Calculated properties

Formula & Space group & Case & lab value & Method & Remark & ΔE_f [eV/atom] \\
\hline
triclinic FeNiPt₂ & P-1 & - & - & HSE06 & - & -0.4 \\
rhombohedral CrTi₅MoN₇ & R3m & - & - & PBEsol & - & -1.5 \\
monoclinic In₄Sb₃PS₄ & Cm & - & - & PET-OMAD-S (machine-learned potential) & - & -0.3 \\
monoclinic Ru₄PtNi & Cm & Cm order with 38% unlike pairs & - & MACE-MPA-0 (machine-learned potential) & - & 0.1 \\
TaNbPt8 & Cmmm & - & - & PET-OMAD-S (machine-learned potential) & - & -0.3 \\
tetragonal UNTe & P4/nmm & - & - & r2SCAN+D3(BJ) & - & -1.4 \\
Zr3Ta3Ir2 & Pmm2 & - & - & PET-MAD-S 1.6 (machine-learned potential) & - & -0.4 \\
orthorhombic Nb₂AlSn₃ & Fdd2 & - & - & PBEsol & - & -0.1 \\
rhombohedral Fe₂Te₃ (ferric telluride) & R-3 & - & - & PBEsol & - & -0.1 \\
rhombohedral TiPt₂Al₄ & R-3m & - & - & r2SCAN & - & -0.9 \\
Ta7NbC4 & Pm & - & - & vdW-DF2 & doubtful: it includes the strain energy of another functional's geometry & -0.5 \\
trigonal Al₃B₃N₄Sb₂ & P3m1 & - & - & rev-vdW-DF2 & - & -0.3 \\
orthorhombic ordered NbSn₁.₅Ge₀.₅ & Fdd2 & - & - & PET-MAD-S 1.6 (machine-learned potential) & - & -0.1 \\
Ca2Sc2O5 & P4/mmm & - & - & LDA & doubtful: it includes the strain energy of another functional's geometry & -3.4 \\
HgBeS2 & R3m & - & - & PBEsol & - & -0.5 \\
trigonal Sb₂SSe₂ & P-3m1 & - & - & r2SCAN+D3(BJ) & - & -0.3 \\
monoclinic BaLiBiTe₃ & P2₁/m & - & - & PET-MAD-S 1.6 (machine-learned potential) & - & -1.1 \\
trigonal NbVS₂Se₂ & P-3m1 & - & - & LDA & doubtful & -1.0 \\
cubic MgPb₃Se₄ & P-43m & - & - & mBEEF & - & -0.6 \\
Al4ZrNbO10 & Amm2 & - & - & PBEsol & - & -3.0 \\
rhombohedral Pb₂ZnSnS₄ & R-3m & - & - & r2SCAN & - & -0.6 \\
cubic UB₁₂ (uranium dodecaboride) & Fm-3m & - & formation enthalpy = -103.5 kcal/mol, or -0.3452 eV/atom (298 K) & PBEsol+SOC & - & -0.3 \\
trigonal Pd₂AuTe₆ & P-31c & - & - & WC & doubtful: it includes the strain energy of another functional's geometry & -0.3 \\
SrBiF5 & Immm & - & - & HSE06 & - & -3.1 \\
tetragonal ZnHf₄In₅ & P4/mmm & - & - & MACE-MPA-0 (machine-learned potential) & - & -0.1 \\
SrLaZn2Si2 & P-3m1 & - & - & BLYP & - & -0.6 \\
ScAgLi2 & Fm-3m & - & - & MS0 & - & 0.0 \\
hexagonal LaMgGa₄ & P6/mmm & - & - & PBEsol & - & -0.5 \\
rhombohedral Pb₃Sn₂S₂Te₃ & R3m & - & - & LDA & - & -0.5 \\
tetragonal Ca₂ZrO₂Se₂ & I4/mmm & - & - & HSE06 & - & -2.6 \\
cubic Ir₃GaC & Pm-3m & - & - & PBEsol & - & 0.3 \\
rhombohedral YHfN₂ & R-3m & - & - & mBEEF & - & -1.9 \\